Calculated properties

Ni4Mg2Si3 [Cmce, No. 64] by r2SCAN -> ΔE_f -0.45 eV per atom